Crystal & Symmetry & Case & Theory & Remark & Result \\
\hline
orthorhombic ordered W$_{0.5}$Mo$_{0.5}$S$_{0.5}$Se$_{1.5}$ & Pmn2$_1$ & (010)-plane biaxial strain: +1%, cell clamped out of plane & GFN1-xTB (tight binding) & - & hole mass (harmonic mean over directions) 1.191 m_e \\
YGaN2 & P3m1 & - & vdW-DF2 & without LO-TO splitting & top optical phonon 562 cm⁻¹ \\
Mg2SnGeO6 & R3 & -1.6% uniaxial strain along [1-100] & GGA-PBEsol & - & volume 10.5 Å³ per atom \\
monoclinic Pt$_3$SSe$_7$Ti & Pm & pressurized to 1 GPa & r2SCAN+D3(BJ) & - & density of states within about 0.4 eV of the Fermi level 0.184 states/eV per atom \\
InAl2PAs2 & I-4m2 & at 2 GPa & TPSS & - & hole mass (harmonic mean over directions) 0.232 m_e \\
orthorhombic ordered Mg$_{0.25}$Zn$_{0.75}$O & Amm2 & - & rigid-ion Morse (force field) & - & volume 12.3 Å³ per atom \\
cubic PbHfO3 & Pm-3m & at 6 GPa & LDA & doubtful & hole mass (harmonic mean over directions) 0.460 m_e \\
tetragonal zirconium silicon telluride (ZrSiTe) & P4/nmm & uniaxial strain ε = -1% along [110] & PBE+D3(BJ) & - & lowest optical phonon at the zone centre (negative if imaginary) 87.84 cm⁻¹ \\